Task: estimate the r²SCAN+rVV10 result for Cd5TeS4 [I-4] (remark: no self-trapped carrier was found).
Answer: E$_{ST}$(h⁺) 0.00 eV

Task: estimate the r²SCAN+rVV10 result for As1 S2 [C2] (remark: no self-trapped carrier was found).
Answer: E$_{ST}$(h⁺) 0.00 eV

Task: estimate the DFT-r2SCAN result for calcite-type AlBO$_3$.
Answer: E$_{ST}$(h⁺) 0.622 eV and depth of the in-gap state of the self-trapped hole 1.91 eV

Task: estimate the DFT-r2SCAN result for Ge1 O8 Ti3 [P2/m].
Answer: E$_{ST}$(h⁺) 0.137 eV and depth of the in-gap state of the self-trapped hole 0.89 eV

Task: estimate the DFT-r2SCAN result for Li1 Mg1 N1 [Pnma] (remark: no self-trapped carrier was found).
Answer: E$_{ST}$(h⁺) 0.00 eV

Task: estimate the DFT-r2SCAN result for As3 O12 Rb1 Zr2 [R-3c].
Answer: E$_{ST}$(h⁺) 0.886 eV and depth of the in-gap state of the self-trapped hole 2.52 eV

Task: estimate the DFT-r2SCAN result for Be1 Cd1 P4 Si2 [I-4] (remark: no self-trapped carrier was found).
Answer: E$_{ST}$(h⁺) 0.00 eV

Q: What does DFT-r2SCAN give for Ba3 O7 Sr4 [R-3m]?
A: The E$_{ST}$(h⁺) is 0.46 eV, the depth of the in-gap state of the self-trapped hole is 1.35 eV and the energy level above the VBM of a hole self-trapped on O is 1.35 eV.